Q: What does PBEsol give for the band of the rock of SiH3 bonded to Ge (2 modes per cell) at the reacting site before the step SiH3* → SiH* + H2(g) (at two bonded surface atoms (Ge-SiH3 and Ge-H)) on otherwise H-covered Si(110) (1.3 nm² cell) (remark: not checked against measurements; rough, from few k-points)?
A: The total in-plane IR intensity per cell (both components added) is 1.9 km/mol.

Task: estimate the PBEsol result for the band of the O-H stretch of hydrogen-bonded OH bonded to Si (one mode per cell) at the reacting site after the step O-H* + InMe3 → O-InMe2* + CH4 on hydroxylated α-cristobalite SiO2(101) (single silanols, 4.9 OH/nm²) (1.6 nm² cell) (remark: not checked against measurements; the product may have lower forms; rough, from few k-points).
Answer: total in-plane IR intensity per cell (both components added) 1400 km/mol

Task: estimate the rev-vdW-DF2 result for the band of the symmetric N-H stretch of weakly hydrogen-bonded NH2 bonded to Si (4 modes per cell) at the reacting site before the step N-H* + SiMe3(NMe2) → N-SiMe2(NMe2)* + CH4 on (0001) face of beta-Si3N4 carrying 6.0 NH2 sites and 6.0 NH sites per nm² (1.5 nm² cell) (remark: not checked against measurements).
Answer: out-of-plane IR intensity per cell 0.1 km/mol